amorphous indium gallium zinc oxide with an atomic ratio of In:Ga:Zn = 2:3:1, In atom (with a share of the trapped electrons; neighbours O at 2.10, 2.13 and 2.16 Å; nearest metal Ga at 2.65 Å; 1.34 Å from the defect) at an O vacancy (charge 0; the missing O was bonded to 1 In and 2 Ga; nearest metals In at 1.3 Å, Ga at 1.8 Å, Ga at 2.4 Å, In at 3.3 Å and Zn at 3.5 Å) / r2SCAN ΔSCF (remark: not checked against measurements; a learned potential made the glass) / core-level In 3d binding-energy shift (relative to its element's mean in the defect-free film) -0.05 eV
non-crystalline In-Ga oxide of metal composition In:Ga = 2:1, In atom (neighbours O at 2.11, 2.11, 2.15, 2.21 and 2.55 Å; H at 1.79 Å; nearest metal Ga at 3.10 Å; 1.79 Å from the defect) at interstitial H (charge -1; as H on metal; nearest metals In at 1.8 Å, In at 1.8 Å, Ga at 3.0 Å, Ga at 3.1 Å and In at 3.3 Å) / r2SCAN ΔSCF (remark: not checked against measurements; a learned potential made the glass; usually not the lowest form at this charge; without the cell's charged background, about 0.2 eV higher per unit of positive charge) / core-level In 3d binding-energy shift (relative to its element's mean in the defect-free film) -0.26 eV
amorphous indium gallium zinc oxide with an atomic ratio of In:Ga:Zn = 1:1:4, metal with a share of the trapped electrons at an O vacancy (charge 0) / LAK ΔSCF on r2SCAN geometries (remark: not checked against measurements; a learned potential made the glass; some sites may ionize in a larger cell) / core-level In 3d binding-energy shift (relative to its element's mean in the defect-free film, mean over 8 sites where that is In) -0.41 eV / core-level In 3d binding-energy shift (relative to its element's mean in the defect-free film, lowest of 8 sites where that is In) -0.82 eV / core-level In 3d binding-energy shift (relative to its element's mean in the defect-free film, highest of 8 sites where that is In) 0.25 eV / scatter (1σ) of the core-level In 3d binding-energy shift (over 8 sites where that is In) 0.32 eV
In2O3 in the amorphous phase, nearest metal to an H on metal at an O vacancy holding two H (charge +2) / r2SCAN ΔSCF (remark: not checked against measurements; a learned potential made the glass; without the cell's charged background, about 0.2 eV higher per unit of positive charge) / core-level In 3d binding-energy shift (relative to its element's mean in the defect-free film, mean over 7 sites where that is In) 0.36 eV / core-level In 3d binding-energy shift (relative to its element's mean in the defect-free film, lowest of 7 sites where that is In) 0.06 eV / core-level In 3d binding-energy shift (relative to its element's mean in the defect-free film, highest of 7 sites where that is In) 0.67 eV
amorphous In-Ga-Zn oxide (In:Ga:Zn = 10:1:1), In atom (neighbours O at 2.10, 2.16, 2.17 and 2.36 Å; H at 1.85 Å; nearest metal Zn at 2.96 Å; 1.85 Å from the defect) at an O vacancy with one H 3.6 Å away (charge -1; as H on metal; the missing O was bonded to 3 In and 1 Zn; the metals nearest to the vacant site are In at 1.7 Å, In at 2.0 Å, In at 2.3 Å, In at 3.5 Å and In at 3.9 Å) / LAK ΔSCF on r2SCAN geometries (remark: not checked against measurements; a learned potential made the glass; it may ionize in a larger cell; metals trap two of the electrons, and in HSE06 such forms are almost never as stable as charge +1; without the cell's charged background, about 0.2 eV higher per unit of positive charge) / core-level In 3d binding-energy shift (relative to its element's mean in the defect-free film) 0.19 eV
non-crystalline In-Ga oxide of metal composition In:Ga = 1:1, In atom (with a share of the trapped electrons; neighbours O at 2.18, 2.19, 2.22, 2.31 and 2.49 Å; nearest metal Ga at 2.79 Å; 4.82 Å from the defect) at an O vacancy holding one H (charge -1; as H on metal; the missing O was bonded to 1 In and 2 Ga; nearest metals Ga at 1.7 Å, In at 2.0 Å, Ga at 3.0 Å, Ga at 3.5 Å and Ga at 3.5 Å) / LAK ΔSCF on r2SCAN geometries (remark: not checked against measurements; a learned potential made the glass; it may ionize in a larger cell; metals trap two of the electrons, and in HSE06 such forms are almost never as stable as charge +1; includes a lasting rearrangement of the glass; without the cell's charged background, about 0.2 eV higher per unit of positive charge) / core-level In 3d binding-energy shift (relative to its element's mean in the defect-free film) -0.58 eV
amorphous Al2O3 layer on a bixbyite-structured In2O3(001) substrate, In atom (bonded to 4 O at 2.15 to 2.27 Å and 1 In at 2.82 Å; 2.2 Å from the defect's centre; 1.3 Å into the bixbyite In2O3 from the interface) at an O vacancy (charge 0; 0.1 Å into the amorphous Al2O3 from the interface) in a stack / PBEsol ΔSCF on HSE06 geometries (remark: atoms' shifts narrowly missed their lab check; one small model of the interface; includes a wider rearrangement of the stack) / core-level In 3d binding-energy shift (relative to the same atom without the defect) -0.28 eV / initial-state part of the In 3d shift (relative to the same atom without the defect) 0.28 eV / final-state (screening) part of the In 3d shift (relative to the same atom without the defect) -0.56 eV
beta-gallia [C2/m], substitutional In on the Ga site complexed with substitutional Sn on the Ga site (In_Ga–Sn_Ga), charge +1, on the Ga site with 6 O at 1.94 to 2.07 Å, atom: In with 6 O at 2.06 to 2.23 Å, part of the defect / PBEsol ΔSCF on r2SCAN geometries (remark: such values missed their lab check, which had only other elements) / core-level In 3d binding-energy shift (relative to In on Ga's site at charge 0) 0.45 eV